First-principles data

Hf₂InC MAX phase [P6₃/mmc] | r2SCAN+rVV10 | bulk modulus B_0 143 GPa
orthorhombic CsLaZnTe₃ [Cmcm] | r2SCAN+rVV10 | bulk modulus B_0 20 GPa
monoclinic CrP₂O₇ [P2₁] | r2SCAN+rVV10 | bulk modulus B_0 70 GPa
Ti4GeSi7 [P-1] | r²SCAN | bulk modulus B_0 132 GPa